crystal & space group & case & experiment & theory & remark & result \\
\hline
rhombohedral GaIn4As3Sb2 & R3m & - & - & DFT-PBEsol & - & minimum optical phonon frequency ω_min at the Γ point (imaginary modes negative) 25.81 cm⁻¹ \\
tetragonal AlZr2 & I4/mcm & - & - & DFT-PBEsol & without LO-TO splitting & ω_max(Γ) 383 cm⁻¹ \\
Ba3LaY3O9 & R3 & - & - & DFT-PBEsol & - & minimum optical phonon frequency ω_min at the Γ point (imaginary modes negative) 73.89 cm⁻¹; mean high-frequency relative permittivity 4.290; isotropically averaged refractive index n(λ → ∞) 2.071; extraordinary minus ordinary refractive index 0.015 \\
Ti3S3Se2Te & R3 & at 1.5 GPa & - & vdW-DF-C09 & - & density of electronic states g(E) within roughly 0.2 eV on either side of the Fermi level 0.343 states/eV per atom \\
rhombohedral Ag3Na3SbAs & R3m & - & - & hybrid DFT (HSE06) & - & calculated density 4.857 g/cm3; ⟨dNN⟩ 2.841 Å; cell parameter a 5.733 Å; lattice constant c 21.24 Å; mean interatomic distance between antimony and its 3 nearest neighbouring atoms 2.729 Å; mean interatomic distance between arsenic and its 3 nearest neighbouring atoms 2.565 Å \\
tetragonal AlTiRu & I4mm & strained +6.75% in shear between [110] and [001] & - & hybrid DFT (HSE06) & - & calculated band-gap energy 0.00 eV \\
monoclinic WLi2OF5 & Cm & - & - & WC & - & density of electronic states g(E) within roughly 0.2 eV on either side of the Fermi level 0.581 states/eV per atom \\
trigonal NbTaSi3C5 & P3m1 & at p = 3 GPa & - & DFT (r2SCAN) & - & electron-phonon resistivity at 300 K 168.6 micro-ohm cm \\
Heusler Pd2MnGe & Fm-3m & - & saturation moment per atom = 0.8 μB & DFT (LDA) & - & net spin moment 1.01 μB per atom \\
cubic ordered Mg0.25Cd0.75S & P-43m & - & - & PET-OMAD-S (machine-learned potential) & - & longitudinal acoustic velocity (polycrystalline average) 4.401 km/s; transverse elastic wave velocity in the polycrystal 2.013 km/s; elastic Debye temperature θD 233.7 K \\
orthorhombic Al2GaInSrBa & Imm2 & - & - & rMS-RPBEl & - & density of electronic states g(E) within roughly 0.4 eV on either side of the Fermi level 0.331 states/eV per atom \\
triclinic ScRbGeBr5Cl & P1 & - & - & DFT-PBEsol & doubtful & electron effective mass 7.99 mₑ \\